compound	space group	case	method	remark	result
Sr2Ir4InGe3	P-4m2	-	DFT-PBEsol	-	density of states within about 0.2 eV of the Fermi energy 0.450 states/eV per atom
Hf2Zr2O	P4/mmm	-	DFT-PBEsol	-	density of states within about 0.2 eV of the Fermi energy 0.723 states/eV per atom; VRH shear modulus G 75.11 GPa; Hill-averaged Young's modulus 191.7 GPa; elastic constant C11 224.6 GPa; elastic constant C12 97.46 GPa; elastic constant C13 105.5 GPa
tetragonal Au6LaSi2	P4/mmm, No. 123	-	PBEsol+SOC	-	density of states within about 0.2 eV of the Fermi energy 0.362 states/eV per atom
tetragonal CoCaGe	P4/nmm, No. 129	P = 9 GPa	HSE12s	-	density of states within about 0.2 eV of the Fermi energy 0.326 states/eV per atom
cubic CdRuBa2O6	Fm-3m, No. 225	-	DFT-PBEsol	-	density of states within about 0.2 eV of the Fermi energy 0.527 states/eV per atom; spin polarisation of the electronic states near the Fermi level 95.72 %; VRH shear modulus G 51.60 GPa; Hill-averaged Young's modulus 136.9 GPa; elastic constant C11 216.6 GPa; elastic constant C12 88.68 GPa
trigonal In2Sn2Te5	P-3m1, No. 164	-	LAK	-	density of states within about 0.2 eV of the Fermi energy 0.170 states/eV per atom
Au2Ag2In	C2/c	-	r2SCAN+SOC	-	density of states within about 0.2 eV of the Fermi energy 0.308 states/eV per atom
hexagonal W3N	P6322, No. 182	P = 6 GPa	DFT-PBEsol	-	density of states within about 0.2 eV of the Fermi energy 0.521 states/eV per atom
rocksalt TaN	-	P = 7.5 GPa	optB88-vdW	-	density of states within about 0.2 eV of the Fermi energy 0.415 states/eV per atom; ⟨v_F⟩ 9.816 10⁵ m/s
ZrNb3Co	R3m	-	DFT-PBEsol	-	density of states within about 0.2 eV of the Fermi energy 0.971 states/eV per atom
monoclinic Sn4Co2Pd	C2/m, No. 12	(100) in-plane biaxial strain of +1.6%	HISS	-	density of states within about 0.2 eV of the Fermi energy 0.344 states/eV per atom; E_strained − E_unstrained 6.296 meV/atom; mean in-plane normal stress in the tension-positive convention 3.473 GPa
trigonal TaSnS2Te2	P3m1, No. 156	-	vdW-DF2	doubtful: this method may have relaxed the cell to another structure than the given one	density of states within about 0.2 eV of the Fermi energy 0.905 states/eV per atom
orthorhombic AgTeS2	Pmn21, No. 31	P = 4 GPa	DFT (LDA)	-	density of states within about 0.2 eV of the Fermi energy 0.245 states/eV per atom
hexagonal Fe2CuAuO4	P-6m2, No. 187	using the AgCuFe2O4 cell parameters	SCAN+rVV10	doubtful: a control may not isolate what it is meant to, or may not be quite as described	density of states within about 0.2 eV of the Fermi energy 0.327 states/eV per atom; spin polarisation of the electronic states near the Fermi level -53.66 %; largest on-site spin moment 4.055 μ_B
tetragonal RhCdSi2	P4/nmm, No. 129	-	r2SCAN+SOC	-	density of states within about 0.2 eV of the Fermi energy 0.281 states/eV per atom
orthorhombic ScLuSi2	Amm2, No. 38	-	HSEsol	-	density of states within about 0.2 eV of the Fermi energy 0.390 states/eV per atom; ⟨v_F⟩ 5.906 10⁵ m/s
tetragonal Ni5Fe2Nb	I4/mmm, No. 139	-	SCAN+rVV10	-	density of states within about 0.2 eV of the Fermi energy 0.584 states/eV per atom; spin polarisation of the electronic states near the Fermi level -75.77 %; largest on-site spin moment 2.670 μ_B
tetragonal Mn2HfP2	I4/mmm, No. 139	-	DFT-r2SCAN	-	density of states within about 0.2 eV of the Fermi energy 0.643 states/eV per atom
tetragonal Ni5Mn4	I4/mmm, No. 139	(001) in-plane biaxial strain of +3%	DFT-r2SCAN	not the ground state	density of states within about 0.2 eV of the Fermi energy 0.620 states/eV per atom; spin polarisation of the electronic states near the Fermi level -47.48 %; largest on-site spin moment 3.772 μ_B
tetragonal AlZnCo2Cu2Ti2	P-4m2, No. 115	using the Ti2Ir2Co2ZnAl cell parameters	DFT-r2SCAN	-	density of states within about 0.2 eV of the Fermi energy 0.909 states/eV per atom; VRH shear modulus G 54.09 GPa; Hill-averaged Young's modulus 142.8 GPa; elastic constant C11 225.9 GPa; elastic constant C12 56.27 GPa; elastic constant C13 113.7 GPa
Sc5Co4Pd	P4/mmm	-	DFT (LDA)	-	density of states within about 0.2 eV of the Fermi energy 0.549 states/eV per atom
EuPd5	P6/mmm	on the lattice of EuNi5	DFT-PBEsol	doubtful: the average over energy may be far from the value at the Fermi level itself, and can even change the other way	density of states within about 0.2 eV of the Fermi energy 1.774 states/eV per atom
tetragonal SnPt6Co	P4/mmm, No. 123	(001) in-plane biaxial strain of +2%	DFT-r2SCAN	-	density of states within about 0.2 eV of the Fermi energy 0.708 states/eV per atom; spin polarisation of the electronic states near the Fermi level -12.03 %; largest on-site spin moment 2.431 μ_B; E_strained − E_unstrained 9.117 meV/atom; mean in-plane normal stress in the tension-positive convention 4.435 GPa
Y3Si	R-3m	-	revTPSS	-	density of states within about 0.2 eV of the Fermi energy 1.762 states/eV per atom; ⟨v_F⟩ 2.026 10⁵ m/s